cubic NaAg3TiSe4 [No. 215] was studied in hybrid DFT (HSE06), where its computed largest E_g near the Fermi energy equals 2.187 eV and its computed energy gap between occupied and unoccupied states equals 2.187 eV.